[r2SCAN+rVV10] w-Zn0.67Mg0.33O with 2.08% Si and 2.08% compensating vacancies on the cation sublattice, zero pressure, single Zn30Mg16SiO48 SQS realization, uniform (no nucleation or domain walls) switching through the layered hexagonal structure (remark: this method missed its lab check; real films switch at far lower fields): intrinsic coercive field from the path's steepest slope (forward) = 11.0 MV/cm, intrinsic coercive field from the path's steepest slope (backward) = 9.8 MV/cm
[PBEsol] HfO2:Ca (Pca2₁, 6.25% cation-site substitution, 3.12% of O sites vacant for charge balance), biaxially strained (-2%) (111) film, single Hf30Ca2O62 SQS, coherent polarization reversal by exchange of the polar and nonpolar spacer layers (remark: the same calculation in r2SCAN+rVV10 missed its lab check; real films switch at far lower fields): intrinsic coercive field from the path's steepest slope (forward) = 9.1 MV/cm, intrinsic coercive field from the path's steepest slope (backward) = 5.8 MV/cm
[r2SCAN+rVV10] polar orthorhombic (Pca21) HfO2 with Ce on 12.5% of the cation sites, (001) film at -2% biaxial strain, one quasi-random Hf28Ce4O64 cell, uniform polarization reversal with the polar and spacer layers swapping roles (remark: this method missed its lab check; real films switch at far lower fields): intrinsic coercive field from the path's steepest slope (forward) = 15.3 MV/cm, intrinsic coercive field from the path's steepest slope (backward) = 13.7 MV/cm
[LDA] polar orthorhombic (Pca21) HfO2 with La on 6.25% of the cation sites and V on 6.25% of the cation sites, stress-free, one quasi-random Hf28La2V2O64 cell, uniform polarization reversal through the tetragonal structure (remark: the same calculation in r2SCAN+rVV10 missed its lab check; the tetragonal structure is distorted; real films switch at far lower fields): intrinsic coercive field from the path's steepest slope (forward) = 10.5 MV/cm, intrinsic coercive field from the path's steepest slope (backward) = 11.3 MV/cm
[r2SCAN+rVV10] Gd-substituted wurtzite GaN (33.3% cation-site substitution), (0001) film with ε_xx = ε_yy = -1% in the film plane, one Ga32Gd16N48 SQS supercell, all dipoles reversed together via the layered hexagonal structure (remark: this method missed its lab check; real films switch at far lower fields): intrinsic coercive field from the path's steepest slope (forward) = 32.9 MV/cm, intrinsic coercive field from the path's steepest slope (backward) = 34.8 MV/cm
[PBEsol] polar orthorhombic (Pca21) ZrO2 with Sr on 3.12% of the cation sites and Nb on 6.25% of the cation sites, stress-free, one quasi-random Zr29Nb2SrO64 cell, uniform polarization reversal with oxygen crossing the cation planes, through Pbcm (remark: the same calculation in r2SCAN+rVV10 missed its lab check; real films switch at far lower fields): intrinsic coercive field from the path's steepest slope (forward) = 14.7 MV/cm, intrinsic coercive field from the path's steepest slope (backward) = 15.4 MV/cm
[r2SCAN] polar orthorhombic (Pca21) HfO2 with Al on 3.12% of the cation sites and P on 3.12% of the cation sites, stress-free, one quasi-random Hf30AlPO64 cell, uniform polarization reversal with oxygen crossing the cation planes, through Pbcm (remark: the same calculation in r2SCAN+rVV10 missed its lab check; a more distorted form of the stress-free polar phase is lower; real films switch at far lower fields): intrinsic coercive field from the path's steepest slope (forward) = 34.8 MV/cm, intrinsic coercive field from the path's steepest slope (backward) = 35.7 MV/cm
[PBEsol] ZrO2, polar orthorhombic phase (Pca21), (011) film, -1% biaxial strain, homogeneous switching via Pbcm with O crossing the cation planes (remark: the same calculation in r2SCAN+rVV10 missed its lab check; real films switch at far lower fields): intrinsic coercive field from the path's steepest slope (forward) = 14.7 MV/cm, intrinsic coercive field from the path's steepest slope (backward) = 14.7 MV/cm
[PBEsol] Hf0.75Zr0.25O2:Sc (Pca2₁, 6.25% cation-site substitution, 1.56% of O sites vacant for charge balance), fully relaxed, one Hf23Zr7Sc2O63 SQS, uniform shift-across (SA) switching path through Pbcm, O passing through the cation planes (remark: the same calculation in r2SCAN+rVV10 missed its lab check; real films switch at far lower fields): intrinsic coercive field from the path's steepest slope (forward) = 17.9 MV/cm, intrinsic coercive field from the path's steepest slope (backward) = 17.7 MV/cm
[PBEsol] polar orthorhombic (Pca21) HfO2 with Sr on 6.25% of the cation sites and Nb on 12.5% of the cation sites, stress-free, one quasi-random Hf26Nb4Sr2O64 cell, uniform polarization reversal with oxygen crossing the cation planes, through Pbcm (remark: the same calculation in r2SCAN+rVV10 missed its lab check; real films switch at far lower fields): intrinsic coercive field from the path's steepest slope (forward) = 15.5 MV/cm, intrinsic coercive field from the path's steepest slope (backward) = 17.1 MV/cm
[PBEsol] wurtzite AlN with In on 16.7% of the cation sites and La on 16.7% of the cation sites, stress-free, one quasi-random Al32In8La8N48 cell, uniform polarization reversal through the layered hexagonal structure (remark: the same calculation in r2SCAN+rVV10 missed its lab check; real films switch at far lower fields): intrinsic coercive field from the path's steepest slope (forward) = 30.6 MV/cm, intrinsic coercive field from the path's steepest slope (backward) = 32.7 MV/cm
[r2SCAN+rVV10] wurtzite Al0.75Sc0.25N with Hf on 6.25% of the cation sites and compensating vacancies on 2.08% of the cation sites, (0001) film at +1% biaxial strain, one quasi-random Al32Sc12Hf3N48 cell, uniform polarization reversal through the layered hexagonal structure (remark: this method missed its lab check; real films switch at far lower fields): intrinsic coercive field from the path's steepest slope (forward) = 16.6 MV/cm, intrinsic coercive field from the path's steepest slope (backward) = 15.8 MV/cm